RPBE//r²SCAN+rVV10 predicts that the etch step CH3F(g) → CH3 (on 1 N) + F (on 1 Si) (CH3F breaking its C-F bond) on pristine β-Si3N4(0001) (1.50 nm² cell) (remark: not checked against measurements; a lower path may exist; the surface is metastable, as it has a lower form) has a forward barrier from the adsorbed state of 0.68 eV, a ΔE‡ measured from the separated reactants of 0.26 eV and a reverse barrier of 3.72 eV.
r²SCAN with half a core hole predicts that an O atom (of a hydroxyl; neighbours Zn at 2.04 Å (which has 5 O), Ga at 2.17 Å (6 O), In at 2.32 Å (6 O); H at 0.986 Å; 0.99 Å from the defect) at interstitial H (charge +1; as a hydroxyl; nearest metals Zn at 2.2 Å, In at 2.6 Å, Ga at 2.7 Å, In at 2.8 Å and Ga at 2.9 Å) in InGaZnO4 in the amorphous phase (remark: such values missed their lab check; a learned potential made the glass) has a defect-induced shift of the same atom's O K-edge onset of 1.49 eV and an E_centroid(with defect) − E_centroid(without defect) for the same atom's O K-edge absorption of 0.97 eV.
r2SCAN predicts that an O interstitial in MgO (Fm-3m) (in its lowest form at each charge) (remark: the supercell may bias an open shell's anisotropy; not checked against measurements) has a lowest (most negative or least positive) strain derivative of the formation energy among defect orientations, (001) biaxial tension, charge state +1, Fermi level at the valence band maximum of -214 meV/%, a biaxial strain coefficient of the defect formation energy ((001) plane, tensile positive), highest value over all orientations, charge state +1, Fermi energy at the valence-band edge of -187 meV/%, a dE_f/dε for uniaxial stress ∥ [110] (ε > 0 in tension, q = +1, EF = E_VBM, min. over orientations) of -116 meV/% and a formation energy change per unit tensile strain under [110] uniaxial stress, highest value over orientations, q = +1, EF at the valence band maximum of -61 meV/%.
r²SCAN + spin-orbit coupling + a Boltzmann size-effect model predicts that ScRu3C (Pm-3m) (averaged over orientations, single crystal with fully diffuse surfaces) (remark: not checked against measurements; its bulk resistivity comes from a calculation that missed its lab check) has an electrical resistivity as a 5 nm thin film at 295 K of 26.6 μΩ·cm, an electrical resistivity as a 10 nm thin film at 295 K of 20.3 μΩ·cm, an electrical resistivity as a 20 nm thin film at 295 K of 16.9 μΩ·cm and an electrical resistivity as a 50 nm thin film at 295 K of 14.8 μΩ·cm.
r2SCAN gives Be on Si's site in diamond cubic Si (Fd-3m) (charge -1, C3v but nearly Td symmetry, local vibrational mode: the 2nd highest of 2, degenerate) (remark: a nearby empty level may soften the modes too much; less sure, as it changed much in a smaller cell) a harmonic vibrational frequency of 535 cm^-1.
a mean-field microkinetic model on RPBE//rev-vdW-DF2 (worse than guessing on published processes) predicts that thermal ALD of NbSi2 on Si-terminated NbSi2(10-12) from NbH3Cp2, then SiH2I2 (doses: 10 Pa for 2 s then 100 Pa for 10 s, with 5 s purges) (remark: this model missed its lab check; the model has no sink for the precursor's carbon, so any that stays limits growth; saturation is unsure, as dense layers rebuild the surface; no growth of NbSi2; that may be false, as this functional puts deposition too far uphill) has a net Nb loading per cycle at T = 400 °C of 0.00 atoms/nm² and a net Si loading per cycle at T = 400 °C of 0.00 atoms/nm².
HSE06 on r²SCAN geometries predicts that an H atom (of a hydroxyl; nearest O at 0.972 and 2.11 Å; its O has Zn at 2.12 Å (which has 5 O), Zn at 2.14 Å (4 O), In at 2.25 Å (5 O)) at an O vacancy holding two H (charge +2; as one H on metal and a hydroxyl; the missing O was bonded to 1 In and 3 Zn; nearest metals Zn at 2.0 Å, Zn at 2.3 Å, Zn at 2.4 Å, In at 2.4 Å and Zn at 3.2 Å) in amorphous In-Zn oxide (In:Zn = 1:3) (remark: such values missed their lab check, which had only other elements; a learned potential made the glass) has a ²H quadrupole coupling constant C_Q of 0.277 MHz and an EFG asymmetry parameter η of 0.04.
r2SCAN gives S substituting for Si at the Σ5 (310)[001] symmetric tilt grain boundary in fluorite NiSi2 (substituting on the most compressed Si site, one solute atom per 0.92 nm²) (remark: not checked against measurements) a segregation energy E_seg (zero: solute substituting in bulk NiSi2, negative: bound) of 0.01 eV.